Calculated properties

* Hf2ZrSnS8, freestanding sheet, on the lattice of Hf2TiSnS8: DFT-PBEsol conduction band minimum below the vacuum level 5.56 eV
* CrSiTe3, freestanding sheet: DFT-HSE06 conduction band minimum below the vacuum level 4.29 eV
* WMoSe4, sheet, +2.4% uniaxial strain in its plane, at right angles to a shortest lattice vector: DFT-PBEsol conduction band minimum below the vacuum level 3.82 eV
* GeSe, freestanding sheet: DFT-PBEsol conduction band minimum below the vacuum level 3.41 eV
* Li4OI2, sheet: DFT-HSE06 conduction band minimum below the vacuum level 1.26 eV
* Sb2SeTe2, freestanding sheet, +1% uniaxial strain along a shortest lattice vector, other dimensions held: PBE+D3(BJ)+SOC (remark: doubtful) conduction band minimum below the vacuum level 4.89 eV
* ZnS, freestanding sheet: DFT-HSE06 conduction band minimum below the vacuum level 2.93 eV
* SbNbC2, sheet, -1.2% uniaxial strain in its plane, at right angles to a shortest lattice vector: HSE06@PBE (remark: doubtful) conduction band minimum below the vacuum level 4.82 eV
* HfSnS2Se2, freestanding sheet: DFT-HSE06 conduction band minimum below the vacuum level 6.08 eV
* SnBiSbTe4, freestanding sheet, +3% uniaxial strain in its plane, at right angles to a shortest lattice vector: DFT-PBEsol conduction band minimum below the vacuum level 4.59 eV
* CaH4HgO4, freestanding sheet: DFT-r2SCAN conduction band minimum below the vacuum level 2.33 eV
* Hf4SnPtS12, sheet: DFT-PBEsol conduction band minimum below the vacuum level 5.02 eV
* ordered MoTe1.5S0.5, freestanding sheet, +2.4% biaxial strain in its plane: DFT (LDA) (remark: doubtful) conduction band minimum below the vacuum level 4.05 eV
* Ge2Bi3SbTe8, freestanding sheet, -1.5% biaxial strain in its plane: HSE06@PBE conduction band minimum below the vacuum level 3.65 eV
* GaS, freestanding sheet: DFT (LDA) conduction band minimum below the vacuum level 3.82 eV
* PdSeO3, sheet, +3% biaxial strain in its plane: DFT-PBEsol conduction band minimum below the vacuum level 4.20 eV
* WTe2, freestanding sheet, +3% uniaxial strain along a shortest lattice vector: SCAN conduction band minimum below the vacuum level 3.82 eV
* PbCl2, freestanding sheet: SCAN conduction band minimum below the vacuum level 4.24 eV
* ordered SnS0.5Se0.5, freestanding sheet: HSE06@PBE conduction band minimum below the vacuum level 3.12 eV
* W2Mo2S7Se, sheet, +1% biaxial strain in its plane: DFT-PBEsol (remark: doubtful) conduction band minimum below the vacuum level 4.15 eV
* Sb8Se6Te5S, freestanding sheet, +2% biaxial strain in its plane: DFT (LDA) (remark: doubtful) conduction band minimum below the vacuum level 4.37 eV
* Sn3S4Se2, freestanding sheet: HSE06@PBE (remark: doubtful) conduction band minimum below the vacuum level 4.82 eV
* ordered GaSe0.25S0.75, freestanding sheet, +1.6% uniaxial strain in its plane, at right angles to a shortest lattice vector: DFT-r2SCAN (remark: doubtful) conduction band minimum below the vacuum level 3.75 eV
* GeSb2Te4, freestanding sheet: HSE06@PBE (remark: doubtful) conduction band minimum below the vacuum level 3.96 eV